DFT results

With r2SCAN-D4/SMD//B3LYP-D4, we obtain for the aqueous cleavage of the Si-H bond of Si(OSiH3)3-H (a cluster model of silicon's native oxide) by water (helped by H3PO4) (explicit solvation by 3 further H2O, 1 mol dm⁻³ etchant, by an associative mechanism) (remark: this method missed its lab check; in ωB97M-V/SMD it lies below a neighboring minimum, so is no barrier from that side) a Gibbs energy of the first transition state relative to the separated reactants (Si-O forms, 25 °C) of 70.1 kJ/mol. With ωB97M-V/C-PCM//B3LYP-D4, we obtain for the oxidation of Si(GeH3)(SiH3)(OH)-SiH3 (a cluster analogue of SiGe) at its Si-Si linkage by H2O2 in aqueous media (3 more waters included explicitly, 1 mol dm⁻³ etchant, oxidation proceeds stepwise) (remark: this method missed its lab check; in ωB97M-V/SMD it lies below a neighboring minimum, so is no barrier from that side) a Gibbs energy of the first transition state relative to the separated reactants (Si-O forms and H transfer, 25 °C) of 72.0 kJ/mol.